La2Zn6Ge3 (space group P-62m) | LDA | density of electronic states g(E) within roughly 0.4 eV on either side of the Fermi level: 0.197 states/eV per atom
NbWTe4 (space group P-6m2), neutral tellurium-on-niobium antisite (Te_Nb), cell size N_atoms = 24 | PBEsol | density of electronic states g(E) within roughly 0.4 eV on either side of the Fermi level: 0.404 states/eV per atom
vanadium aluminium carbide MAX phase, substitutional chlorine impurity at the carbon site (Cl_C), Cl doping level: 25% | PBE | density of electronic states g(E) within roughly 0.4 eV on either side of the Fermi level: 0.679 states/eV per atom
rock-salt titanium mononitride (space group Fm-3m), substitutional phosphorus impurity at the nitrogen site (P_N), 1 in every 16 substituted | optB88-vdW | density of electronic states g(E) within roughly 0.4 eV on either side of the Fermi level: 0.436 states/eV per atom
TiSnS2Se2 (space group P3m1), In substituting for Sn, 1 in 4 | PBE+D3(BJ) | density of electronic states g(E) within roughly 0.4 eV on either side of the Fermi level: 0.277 states/eV per atom
Nb3Co8Al (space group C2/m) | RPBE | density of electronic states g(E) within roughly 0.4 eV on either side of the Fermi level: 0.753 states/eV per atom
Si2CGe (space group P3m1), substitutional nitrogen impurity at the carbon site (N_C), N doping level: 11.1% | PBEsol | density of electronic states g(E) within roughly 0.4 eV on either side of the Fermi level: 0.218 states/eV per atom
WMoAl10 (space group P312) | revPBE | density of electronic states g(E) within roughly 0.4 eV on either side of the Fermi level: 0.190 states/eV per atom
TiRuO4 (space group P-42_1m), neutral oxygen vacancy (V_O) (next to 1 Ru and 2 Ti), cell size N_atoms = 24 | AM05 | density of electronic states g(E) within roughly 0.4 eV on either side of the Fermi level: 0.451 states/eV per atom
Hf8C5 (space group R-3m), substitutional zirconium impurity at the hafnium site (Zr_Hf) (3-fold site), 1 in every 16 substituted | PBEsol | density of electronic states g(E) within roughly 0.4 eV on either side of the Fermi level: 0.405 states/eV per atom
AuCo2Sn (space group P-6m2), Pd substituting for Au, 12.5% Pd | PBE | density of electronic states g(E) within roughly 0.4 eV on either side of the Fermi level: 1.097 states/eV per atom | spin polarization around the Fermi energy: -55.19 % | total spin magnetic moment of the cell: 18.67 Bohr magnetons | maximum local spin moment: 1.190 Bohr magnetons
delta3-molybdenum mononitride, neutral interstitial hydrogen atom (H_i), cell size N_atoms = 32 | LDA | density of electronic states g(E) within roughly 0.4 eV on either side of the Fermi level: 0.401 states/eV per atom
TiWGe2Si2 (space group C2) | r2SCAN | density of electronic states g(E) within roughly 0.4 eV on either side of the Fermi level: 0.327 states/eV per atom
Hf4C3N (space group R-3m) | optB88-vdW | density of electronic states g(E) within roughly 0.4 eV on either side of the Fermi level: 0.145 states/eV per atom
ZrMoS4 (space group Pmma), Br substituting for S (next to 2 Mo and 1 Zr), 12.5% Br | PBE+D3(BJ) | density of electronic states g(E) within roughly 0.4 eV on either side of the Fermi level: 0.478 states/eV per atom
MoCrC2 (space group P-3m1), neutral molybdenum-on-chromium antisite (Mo_Cr), cell size N_atoms = 36 | PBEsol | density of electronic states g(E) within roughly 0.4 eV on either side of the Fermi level: 0.443 states/eV per atom
TaWS3Se (space group P3m1) | LDA | density of electronic states g(E) within roughly 0.4 eV on either side of the Fermi level: 0.349 states/eV per atom
In3Sn (space group Cmmm) | r2SCAN (remark: doubtful) | density of electronic states g(E) within roughly 0.4 eV on either side of the Fermi level: 0.436 states/eV per atom
TaNbCN (space group R3m), neutral niobium vacancy (V_Nb), cell size N_atoms = 28 | PBEsol | density of electronic states g(E) within roughly 0.4 eV on either side of the Fermi level: 0.307 states/eV per atom
TaW2N3 (space group P-6m2), substitutional fluorine impurity at the nitrogen site (F_N) (next to 6 W), 1 in every 12 substituted | PBE | density of electronic states g(E) within roughly 0.4 eV on either side of the Fermi level: 0.374 states/eV per atom
Ge3C (space group P3m1), substitutional bismuth impurity at the germanium site (Bi_Ge) (site 6 of 6), 1 in every 24 substituted | PBE+D3(BJ) | density of electronic states g(E) within roughly 0.4 eV on either side of the Fermi level: 0.236 states/eV per atom
PtSn3P2 (space group P1) | PBE | density of electronic states g(E) within roughly 0.4 eV on either side of the Fermi level: 0.174 states/eV per atom
TiMo5 (space group P4/mmm) | WC | density of electronic states g(E) within roughly 0.4 eV on either side of the Fermi level: 0.637 states/eV per atom
GeCSi6 (space group Pm) | PBEsol | density of electronic states g(E) within roughly 0.4 eV on either side of the Fermi level: 0.103 states/eV per atom | enthalpy of mixing ΔH_mix from the R3m end members GeSi3 and CSi3: 50.90 meV per atom